Calculated properties

bare m-HfO2(-111) surface, surface Hf atom (bonded to 6 O, and to S of the adsorbate; 1.1 Å below the adsorbate-free surface's top heavy atom) beside intact adsorbed BuSH, coverage 0.76 × 10¹⁴ cm⁻²; r²SCAN ΔSCF on r²SCAN+rVV10 geometries (remark: its lab check passed, but had no case like this; less sure for a transition metal in a compound); EB(Hf 4f7/2) − EB(substrate Hf 4f7/2): 0.15 eV; ΔBE_initial(Hf 4f7/2) vs. substrate peak: 0.16 eV; core-hole screening contribution to the Hf 4f7/2 BE shift relative to the substrate signal: -0.01 eV
the reaction CH2NH2* → CH2* + NH2* on Co/Si-terminated CoSi2(110); harmonic transition-state theory on RPBE//rev-vdW-DF2; log10 of the forward rate constant in s⁻¹ at 200 °C: 3.2; log10 of the forward rate constant in s⁻¹ at 300 °C: 5.1; log10 of the forward rate constant in s⁻¹ at 400 °C: 6.4; log10 kb (s⁻¹ per site, unit coverages) at 300 °C: -3.3
Mo2C (molybdenum hemicarbide) (Pbcn), ζ-Fe2N type, a < c < b, shear system (100)[001] with the other five stress components relaxed; r2SCAN meta-GGA; volumetric strain at a shear strain of 17.5%: 1.2 %; volumetric strain at a shear strain of 19.2%: 1.5 %; volumetric strain at a shear strain of 21%: 1.7 %
Si3H8* dissociation to SiH3SiHSiH3* + H* on the Ru/Si termination of CsCl-type RuSi(110), Cl-precovered at 7.2 nm⁻², supercell area of 0.97 nm²; r²SCAN+rVV10//rev-vdW-DF2 (remark: the same calculation in rev-vdW-DF2 missed its lab check on clean surfaces' barriers; the surface itself rearranges; the layer rearranges into a higher form than its reference, and a lower one may exist; an adsorbate has partly split; an adsorbed state may be short-lived; the barrier may be too high, as the path starts above the reactants' lowest state); activation barrier for the back reaction starting from separately adsorbed products: 0.87 eV
cassiterite (tin(IV) oxide), (Zn_Sn + Ta_Sn) complex, charge 0, spin 1/2, about Cs symmetry, nucleus: Sn with 6 O at 2.03 to 2.09 Å, 4.82 Å from the atom with the most spin, mean of 2 alike; PBEsol on HSE06 geometries; spin-up minus spin-down electron count in the atom's Voronoi cell: -0.001 electrons
Mo(PF3)6(ads) → Mo(PF3)5(ads) + PF3(ads) on Si-terminated MoSi2(112) (tetragonal phase) precovered with 2.4×10¹⁴ Cl atoms/cm², supercell area of 1.65 nm²; harmonic transition-state theory on r²SCAN+rVV10//rev-vdW-DF2 (remark: the same calculation in rev-vdW-DF2 missed its lab check on clean surfaces' barriers; may be too fast, as any rise to the separated fragments isn't counted); log10 of the forward rate constant in s⁻¹ at 200 °C: -4.5; log10 of the forward rate constant in s⁻¹ at 300 °C: -1.3; log10 of the forward rate constant in s⁻¹ at 400 °C: 0.9; log10 of the reactive sticking coefficient at 300 °C, neglecting site blocking by the layer: -13.1
Sr-site-substituted SrTiO3 in the perovskite structure (4 Ba per 8 f.u.), one quasi-random cell, (110) film clamped to the lattice of SrRuO3, space group Cc, pseudocubic axes a ≤ b, single domain at 0 K and fixed strain; DFT (PBEsol) (remark: the same calculation in r2SCAN+rVV10 missed its lab check; functionals give different space groups; for one orientation of the dopants; seems to include a switch that may be irreversible; the cell is polar, so this may be a frozen ferroelectric's response; r2SCAN+rVV10 missed a lab check of how strain shifts anatase's soft mode; omits the quantum motion that keeps real SrTiO3 non-polar); electric-field-induced polarisation at 1 MV/cm along the softer of the two film-normal directions: 59.00 μC cm⁻²; stored energy density at an out-of-plane field of 1 MV/cm in the softer direction: 2.28 J/cm³
3C-SiC (F-43m), B on C's site next to P on Si's site, 3C polytype, charge +1, spin 1/2, about Cs symmetry, nucleus: B with 1 P at 1.86 Å and 3 Si at 1.95 to 2.02 Å, part of the defect and with the most spin; DD-PBE0 on HSE06 geometries (remark: probably depends on the cell's size); isotropic component of the boron-11 hyperfine interaction: 9.69 MHz; b(¹¹B) (A∥ = a + 2b): 20.4 MHz; e²qQ/h for ¹¹B: 1.47 MHz; spin-up minus spin-down electron count in the atom's Voronoi cell: 0.287 electrons
Ge (germanium), (Ga_Ge + Bi_Ge) complex, at the measured lattice, charge 0, atom: Ga with 3 Ge at 2.40 Å and 1 Bi at 2.68 Å, part of the defect; r²SCAN ΔSCF (remark: such values missed their lab check, which had only other elements; one k-point can split like atoms by about 0.3 eV); Ga 2p core-level binding energy shift relative to substitutional Ga on the Ge site in charge state -1: 0.46 eV; Ga 2p BE shift due to initial-state effects, relative to the Ga-on-Ge defect at q = -1: 0.47 eV; final-state relaxation contribution to the Ga 2p BE shift (reference: Ga on the Ge sublattice at charge -1): -0.01 eV
polar orthorhombic (Pca21) ZrO2 with Lu on 6.25% of the cation sites and compensating vacancies on 1.56% of the O sites, (001) film at 0% biaxial strain, one quasi-random Zr30Lu2O63 cell, uniform polarization reversal with oxygen crossing the cation planes, through Pbcm; r2SCAN meta-GGA (remark: the same calculation in r2SCAN+rVV10 missed its lab check; real films switch at far lower fields); intrinsic coercive field from the maximum slope of the switching path, forward: 16.3 MV/cm; intrinsic coercive field for backward switching, from the steepest slope of the energy path: 15.6 MV/cm
gaseous CHF2CH2, name: 2,2-difluoroethyl radical; binary-encounter-Bethe (BEB) theory on G0W0 levels//ωB97X-D3(BJ) (remark: not checked against measurements); Maxwellian electron-impact ionization rate coefficient at Te = 2 eV: 6.1e-17 m³/s; Maxwellian electron-impact ionization rate coefficient at Te = 3 eV: 6.2e-16 m³/s; Maxwellian electron-impact ionization rate coefficient at Te = 5 eV: 5.2e-15 m³/s; Maxwellian electron-impact ionization rate coefficient at Te = 10 eV: 3.4e-14 m³/s
nitrogen-doped InAs (F-43m) with a dopant concentration of 5.6×10²⁰ atoms/cm³ (3.12% of the arsenic replaced), neutral dopant repeated periodically, cell clamped at the dopant-free r2SCAN+rVV10 lattice, SO coupling ignored; TASK on r²SCAN geometries (remark: not checked against measurements); shift of the valence band maximum on doping, referenced to the host atomic cores: -0.030 eV; retained spectral weight at the valence band maximum (VBM): 96 %; projection of the VBM state onto N: 1.3 %; conduction-band shift ΔEc relative to the undoped crystal, aligned at the host cores: -0.350 eV; Bloch spectral weight of the CB edge: 82 %; N contribution to the conduction band minimum: 3.5 %
NbC (columbium carbide) (Fm-3m), Cd diffusion via vacancies, on the C sublattice, in a pair with one C vacancy; optB86b-vdW on r²SCAN geometries (remark: the same calculation in r2SCAN missed its lab check); Ea for diffusion at constant cv: 2.98 eV
BiSbTe3 (P2/m), point defect Se_Te, ordered alloy, 1e Wyckoff site, mixed Sb2Bi4 coordination shell, average bond length 3.23 Å; DD-RSH-CAM; r_min(Se–Bi), charge state q = 0: 3.11 Å; Se displacement from the ideal lattice site, charge state 0: 0.01 Å
pristine tantalum (110) substrate, C atom (in C6H18N3Si; bonded to 3 H and N; 5.1 Å above the adsorbate-free surface's top heavy atom; one of 5 alike) of reacted SiH(NMe2)3 (split into C6H18N3Si (on Ta) and H (on Ta)), coverage 0.81 × 10¹⁴ cm⁻²; r²SCAN ΔSCF on r²SCAN+rVV10 geometries (remark: its lab check passed, but had no case like this; other products may be lower; the hole is probably overscreened in this small cell; a charge-transfer final state, so the main line may lie higher); EB(C 1s) (EF = 0, calibrated to one experimental line): 286.27 eV
fluorinated bixbyite In2O3(111), with 3.4 bridging F per nm², C atom (in C5HF6O2; bonded to 3 F and C; one of 2 alike) of reacted hexafluoroacetylacetone (enol) (split into C5HF6O2 (on In) and H (on O)), coverage 0.56 per nm²; r²SCAN ΔSCF on r²SCAN+rVV10 geometries (remark: its lab check passed, but had no case like this; other products may be lower); binding energy Eb of the carbon 1s level with respect to the vacuum level of the surface without adsorbates (calibrated to one measured line): 297.87 eV
hexagonal La2O3 (P-3m1), Ge on La's site next to N on O's site, charge +1, spin 1/2, on the O site with 4 La at a mean 2.39 Å, about C1 symmetry, nucleus: La with 7 O at 2.40 to 2.75 Å, 4.98 Å from the atom with the most spin; PBEsol on HSE06 geometries (remark: this charge is never the stable one); spin-up minus spin-down electron count in the atom's Voronoi cell: 0.011 electrons
gas-phase proton-transfer reaction WOF4 + HBr → WOBrF3 + HF; ωB97M-V//ωB97X-D3(BJ) (remark: this method missed its lab check on transition metals' reaction enthalpies); 298 K reaction enthalpy: 32.0 kJ/mol; Gibbs free energy of the products relative to the reactants at 100 °C and 1 bar: 28.8 kJ/mol; Gibbs free energy of the products relative to the reactants at 200 °C and 1 bar: 28.0 kJ/mol; Gibbs free energy of the products relative to the reactants at 300 °C and 1 bar: 27.2 kJ/mol; Gibbs free energy of the products relative to the reactants at 400 °C and 1 bar: 26.4 kJ/mol
the reaction CH* → C* + H* on Ni-terminated δ-Ni2Si(100) (axes b < a < c) precovered with 13.4 Si per nm², 1.05 nm² cell; harmonic transition-state theory on RPBE//rev-vdW-DF2; log10 of the forward rate constant in s⁻¹ at 200 °C: -6.6; log10 of the forward rate constant in s⁻¹ at 300 °C: -3.1; log10 of the forward rate constant in s⁻¹ at 400 °C: -0.6
loss of one H atom from adsorbed N2H4 to the Mo(321) surface, leaving NH2NH* and H*, at a bromine precoverage of 6.3 atoms per nm², supercell area of 1.11 nm²; harmonic transition-state theory on r²SCAN+rVV10//rev-vdW-DF2 (remark: the same calculation in rev-vdW-DF2 missed its lab check on clean surfaces' barriers; the barrier may be too high, as the path starts above the reactants' lowest state; any barrier to entering the layer is left out); log10 of the reactive sticking coefficient at 300 °C, neglecting site blocking by the layer: 0.0
SiHI2 adsorbed on Si-terminated NiSi2(111) precovered with 15.6 Si per nm², 1.15 nm² cell; rev-vdW-DF2 (remark: the surface itself rearranges; the layer rearranges into a lower form than its reference); Bader charge on the adsorbate (net): -0.13 e; adsorption-induced work function change: -0.25 eV; ω_max of the adsorbate (harmonic): 2145 cm⁻¹
GaN (0001) terminated by OH on 75% of the top Ga sites and H2O on the other 25%, reaction O-H* + AlMe3 → O-AlMe2* + CH4 (first ligand exchange), 1.05 nm² supercell; transition-state theory on RPBE//r²SCAN+rVV10 (remark: r2SCAN+rVV10 missed its lab check on barriers; other bonds change too; the polar slab has an unscreened field); log k (base 10, s⁻¹) referenced to the adsorbed state, T = 100 °C: 8.9
gaseous In2(C8H18As)2(Et)4 in the saturated vapor over solid In2(C8H18As)2(Et)4 (C8H18As has SMILES CC(C)(C)[As-]C(C)(C)C), molecular crystal, sp. gr. P2/c, Z(primitive) = 2; r²SCAN+rVV10//rev-vdW-DF2 (remark: the same calculation in rev-vdW-DF2 missed its lab check on differences between like compounds; melting and decomposition are ignored); mole fraction x at the 1 Torr vapor-pressure temperature: 0.97
amorphous 1:1:2 indium-gallium-zinc oxide, O atom (bonded to 4 Zn; 3.14 Å from the defect) at an O vacancy holding one H (charge -1; as H on metal; the missing O was bonded to 1 In, 1 Ga and 2 Zn; nearest metals In at 2.0 Å, Zn at 2.0 Å, Zn at 2.1 Å, Ga at 2.2 Å and Zn at 3.4 Å); r2SCAN meta-GGA (remark: not checked against measurements; a learned potential made the glass; metals trap two of the electrons, and in HSE06 such forms are almost never as stable as charge +1; without the cell's charged background, about 0.2 eV higher per unit of positive charge; with the core hole its sign may differ); O 1s binding energy shift in the initial-state approximation, relative to the O mean in the pristine film: 0.06 eV; defect-induced initial-state shift in the O 1s binding energy of the same atom: 0.01 eV
low-density amorphous InGaZnO4 (5.24 g/cm³), O atom (bonded to 1 Ga and 3 Zn; 3.05 Å from the defect) at an O vacancy holding one H (charge -1; as H on metal; the missing O was bonded to 1 In, 1 Ga and 1 Zn; nearest metals Ga at 1.5 Å, Zn at 1.7 Å, In at 2.3 Å, Zn at 3.0 Å and Zn at 3.3 Å); LAK on r²SCAN geometries (remark: such values missed their lab check; a learned potential made the glass; it may ionize in a larger cell; metals trap two of the electrons, and in HSE06 such forms are almost never as stable as charge +1); oxygen-17 quadrupolar coupling C_Q: 2.57 MHz
α-cristobalite SiO2(101) with 4.9 single silanols per nm², etch step (*O)3SiF + H2O(g) → (*O)2SiF(OH) + *OH (H2O breaking the Si-O back bond; biaxially strained by +4%), 1.76 nm² cell; RPBE//r²SCAN+rVV10 (remark: not checked against measurements; the reference surface relaxed to a lower form); initial-state adsorption energy Ead (negative for binding): -0.40 eV; reaction energy ΔEr (product relative to isolated reactants): 0.70 eV; reaction energy from separated reactants to product at the most favorable site found: 0.28 eV
α-aluminum(III) oxide, (Si_Al + C_Al) complex, defect charge -1, C1 point symmetry; r2SCAN meta-GGA; interatomic distance d_C–O from the defect C, averaged over 2 adjacent O atoms: 1.435 Å; interatomic distance d_Si–O from the defect Si, averaged over 3 adjacent O atoms: 1.615 Å; net integrated spin magnetization: 1 μB
Pt (platinum) (Fm-3m), kink in the close-packed type-B ledge, whose riser is a triangular microfacet, on the (111) surface, unreconstructed, from vicinal (13 15 7), kink spacing 9.7 Å, terrace width 8.0 Å, averaged over Pt atoms with coordination number 9 (cutoff 3.32 Å); DFT (PBEsol); outward relaxation perpendicular to the vicinal surface relative to the bulk-terminated position: 0.01 Å; average relative bond-length change Δd/d_bulk: -1.0 %; occupied d-band center relative to the Fermi level: -2.85 eV
amorphous In-Ga-Zn oxide (In:Ga:Zn = 5:1:6), O atom (bonded to 1 In and 3 Zn; to 2 In and 2 Zn without the defect; 2.39 Å from the defect) at an O vacancy (charge +2; the missing O was bonded to 4 Zn; nearest metals Zn at 2.0 Å, Zn at 2.1 Å, Zn at 2.1 Å, Zn at 2.3 Å and Ga at 3.3 Å); LAK on r²SCAN geometries (remark: such values missed their lab check; a learned potential made the glass); oxygen-17 quadrupolar coupling C_Q: -1.83 MHz
baddeleyite (zirconium(IV) oxide), (Ta_Zr + La_Zr) complex, -1 charge state, S = 1/2, symmetry close to C1; PBEsol on HSE06 geometries; total spin population on the La atoms: 0.00 electrons; total spin population on the O atoms: 0.29 electrons; total spin population on the Ta atoms: 0.47 electrons; total spin population on the Zr atoms: 0.24 electrons
interstitial hydrogen in amorphous indium tungsten oxide (In:W = 5:1); HSE06 (relaxed in HSE06) (remark: a learned potential made the glass; not checked against measurements; the RPA puts such levels lower in energy; single trapped electrons weren't searched, and may be lower in hybrids); sample-to-sample standard deviation of the transition level ε(+1/-1) between the lowest-energy sites of the respective charge states, with only the hydride counted at q = -1: 0.08 eV; spread (σ) between samples of the ε(+1/-1) level, each charge at its own most stable site: 0.11 eV
WSi2 (tungsten silicide) (I4/mmm), Pd interstitial migration; RPBE on r²SCAN geometries (remark: not checked against measurements; may not be converged with the cell's size); dissolution energy of Pd at the rate-limiting saddle point (reference: bulk palladium): 7.25 eV